Computed values

r2SCAN with HSE06 band edges gives a NiSi/GaSb(100) Schottky contact (remark: this method failed a lab check: a barrier's change between two contacts on one III–V crystal; this method failed a lab check: a barrier's change between two nitrides or other such compounds on Si or Ge) an electron injection barrier of 0.455 eV and a hole injection barrier of 0.0821 eV.

r2SCAN+rVV10 with HSE06 band edges gives P4/mmm FePt(100) on Pnma SrTa2O6(100) (remark: this method failed a lab check: a barrier's change between two metals on one substrate) an electron injection barrier of 0.321 eV and a hole injection barrier of 4.48 eV.